Simulation summary

According to r²SCAN on r²SCAN+rVV10 geometries, one Ne atom in amorphous-phase AlN (in one cell's bottleneck window, ringed by 4 aluminum and 4 nitrogen atoms, centered 1.85 Å from the nearest atom of the unperturbed matrix, closest approach 1.99 Å between neon and aluminum) (remark: not checked against measurements; a learned potential made the glass; bonds of the glass change; counted from a lower form of the glass) has a barrier to diffusion (highest point of the easiest path through the glass, relative to the lowest site) of 2.78 eV.

According to r²SCAN on r²SCAN+rVV10 geometries, one Ar atom in amorphous-phase Al<sub>2</sub>O<sub>3</sub> (in one cell's bottleneck window, ringed by 6 aluminum and 6 oxygen atoms, centered 1.42 Å from the nearest atom of the unperturbed matrix, closest approach 2.45 Å between argon and aluminum) (remark: not checked against measurements; a learned potential made the glass; bonds of the glass change; counted from a lower form of the glass) has a barrier to diffusion (highest point of the easiest path through the glass, relative to the lowest site) of 3.17 eV.

At the rev-vdW-DF2 on r²SCAN+rVV10 geometries level, one CO molecule in organosilicate glass (SiCOH) with CH3/Si = 1/3 (Si<sub>30</sub>C<sub>10</sub>O<sub>55</sub>H<sub>30</sub> model) (remark: not checked against measurements; the glass is a bond-switching model; in some cells the gas only turns or shifts at the saddle, or the top is approximate, as no saddle converged, or a lower site may be missing, or a lower path may be missing) shows a barrier to diffusion (highest point of the easiest path through the glass, relative to the lowest site, median over 5 cells) of 0.78 eV.

According to r²SCAN on r²SCAN+rVV10 geometries, one triplet O2 molecule in hydrogenated amorphous carbon (a-C:H) with 36% H (modelled as C96H54) (at one cell's bottleneck, in a ring of 21 C atoms, centred 1.44 Å from the nearest atom of the undisturbed glass, closest contact O to H 1.94 Å) (remark: not checked against measurements; the glass is a bond-switching model; the search can miss sites where the gas takes an electron or reacts; another electronic state may be lower) has a barrier to diffusion (highest point of the easiest path through the glass, relative to the lowest site) of 1.34 eV.

At the PBE0-D3(BJ) on r²SCAN+rVV10 geometries level, one triplet O2 molecule in amorphous SiBCN network in which 8% of the atoms are hydrogen (simulation cell Si<sub>28</sub>B<sub>24</sub>N<sub>54</sub>C<sub>8</sub>H<sub>10</sub>) (bottleneck in one cell, ring of 7 Si + 4 B + 11 N, center 1.86 Å from the closest atom of the pristine glass, closest contact d(O–H) = 2.14 Å) (remark: not checked against measurements; the glass is a bond-switching model; the search can miss sites where the gas takes an electron or reacts; for the intact gas, which may also react with the glass; counted from a lower form of the glass) shows a barrier to diffusion (highest point of the easiest path through the glass, relative to the lowest site) of 1.10 eV.

According to r²SCAN on r²SCAN+rVV10 geometries, one Ne atom in sp²-bonded amorphous BN (remark: not checked against measurements; the glass is a bond-switching model; in some cells counted from a lower form of the glass) has a barrier to diffusion (highest point of the easiest path through the glass, relative to the lowest site, median over 5 cells) of 1.79 eV.

According to PBE0-D3(BJ) on r²SCAN+rVV10 geometries, one H2O molecule in amorphous-phase HfAl<sub>2</sub>O<sub>5</sub> (at the bottleneck in one periodic cell, closest contact 1.30 Å between H of the gas and O of the glass, opening centred 1.73 Å from the nearest atom of the undisturbed structure) (remark: not checked against measurements; a learned potential made the glass; for the intact gas, which may also react with the glass; counted from a lower form of the glass) has a barrier to diffusion (highest point of the easiest path through the glass, relative to the lowest site) of 2.01 eV.

At the r²SCAN on r²SCAN+rVV10 geometries level, one CH4 molecule in hydrogenated amorphous SiCN with 21 atomic percent hydrogen (simulated as Si<sub>46</sub>N<sub>32</sub>C<sub>26</sub>H<sub>28</sub>) (remark: not checked against measurements; the glass is a bond-switching model; for the intact gas, which may also react with the glass; in some cells counted from a lower form of the glass) shows a barrier to diffusion (highest point of the easiest path through the glass, relative to the lowest site, median over 5 cells) of 2.85 eV.